Al₃Nb₄ [I4/mmm, #139], biaxial ε∥ = +1.5%, (001) plane; r2SCAN; density of electronic states g(E) within roughly 0.2 eV on either side of the Fermi level 0.857 states/eV per atom; total energy per atom referenced to zero strain 6.000 meV per atom; half-trace of the in-plane stress tensor (compression negative) 3.884 GPa
GaScY₂N₄ [Pmmm, #47]; EV93 (remark: doubtful); average high-frequency dielectric constant 10.95; direction-averaged n(0) 3.309